Simulation summary

r²SCAN run on non-crystalline In–Ga–Zn oxide with [In]:[Ga]:[Zn] = 3:1:2, O atom (bonded to 2 In and 2 Zn; 3.58 Å from the defect) at an O vacancy holding two H (charge +2; as one H on metal and a hydroxyl; the missing O was bonded to 2 In, 1 Ga and 1 Zn; nearest metals In at 2.0 Å, In at 2.2 Å, Ga at 2.2 Å, Zn at 2.9 Å and Ga at 3.4 Å) (remark: such values missed their lab check; a learned potential made the glass) finished: ¹⁷O QCC (C_Q) = 2.76 MHz, quadrupolar asymmetry = 0.47
r²SCAN run on amorphous InGaZnO4 (cooled at 3 K/ps), O atom (bonded to 1 Ga and 2 Zn; 2.74 Å from the defect) at interstitial H (charge -1; as a hydroxyl; nearest metals Ga at 2.4 Å, Zn at 2.5 Å, Ga at 2.5 Å, Zn at 2.7 Å and Zn at 2.8 Å) (remark: such values missed their lab check; a learned potential made the glass; it may ionize in a larger cell; metals trap two of the electrons, and in HSE06 such forms are almost never as stable as charge +1; includes a lasting rearrangement of the glass) finished: ¹⁷O QCC (C_Q) = 4.98 MHz, quadrupolar asymmetry = 0.46
r²SCAN run on amorphous In-Zn oxide (In:Zn = 1:5), O atom (bonded to 4 Zn; 3.59 Å from the defect) at an O vacancy holding one H (charge +1; as H on metal; the missing O was bonded to 1 In and 3 Zn; nearest metals Zn at 1.9 Å, Zn at 2.0 Å, In at 2.4 Å, Zn at 2.8 Å and Zn at 3.1 Å) (remark: such values missed their lab check; a learned potential made the glass) finished: ¹⁷O QCC (C_Q) = 3.05 MHz, quadrupolar asymmetry = 0.48
LAK on r²SCAN geometries run on non-crystalline In–Ga–Zn oxide with [In]:[Ga]:[Zn] = 10:1:1, O atom (bonded to 4 In; to 3 In without the defect; 3.55 Å from the defect) at an O vacancy holding one H (charge +1; as H on metal; the missing O was bonded to 3 In; nearest metals In at 2.1 Å, In at 2.3 Å, In at 2.4 Å, In at 2.9 Å and Zn at 3.2 Å) (remark: such values missed their lab check; a learned potential made the glass) finished: ¹⁷O QCC (C_Q) = 3.15 MHz
LAK on r²SCAN geometries run on non-crystalline In–Ga–Zn oxide with [In]:[Ga]:[Zn] = 1:1:2, O atom (bonded to 2 Ga and 1 Zn; 3.74 Å from the defect) at interstitial H (charge -1; as H on metal; nearest metals Ga at 1.7 Å, In at 1.9 Å, Zn at 2.7 Å, In at 3.1 Å and Zn at 3.2 Å) (remark: such values missed their lab check; a learned potential made the glass; usually not the lowest form at this charge) finished: ¹⁷O QCC (C_Q) = -4.47 MHz
LAK on r²SCAN geometries run on non-crystalline In–Ga–Zn oxide with [In]:[Ga]:[Zn] = 1:3:2, O atom (bonded to 2 Ga and 2 Zn at 1.89 to 2.19 Å), defect-free, melt-quenched sample 2 (remark: such values missed their lab check; a learned potential made the glass; the sign means little, as η is near 1) finished: ¹⁷O QCC (C_Q) = 2.86 MHz
LAK on r²SCAN geometries run on non-crystalline In–Ga–Zn oxide with [In]:[Ga]:[Zn] = 2:3:1, O atom (neighbours Ga at 1.87 Å (which has 5 O), Ga at 1.87 Å (4 O), In at 2.14 Å (6 O); 2.33 Å from the defect) at interstitial H (charge -1; as H on metal; nearest metals In at 1.8 Å, Ga at 1.8 Å, Zn at 2.8 Å, Ga at 3.0 Å and In at 3.1 Å) (remark: such values missed their lab check; a learned potential made the glass; usually not the lowest form at this charge) finished: ¹⁷O QCC (C_Q) = 6.21 MHz, quadrupolar asymmetry = 0.17
LAK on r²SCAN geometries run on non-crystalline In–Ga–Zn oxide with [In]:[Ga]:[Zn] = 4:2:3, O atom (bonded to 1 In and 3 Zn; 3.56 Å from the defect) at interstitial H (charge -1; as a hydroxyl; nearest metals Zn at 2.3 Å, Ga at 2.3 Å, Zn at 2.6 Å, Zn at 2.7 Å and In at 2.7 Å) (remark: such values missed their lab check; a learned potential made the glass; metals trap two of the electrons, and in HSE06 such forms are almost never as stable as charge +1) finished: ¹⁷O QCC (C_Q) = -1.05 MHz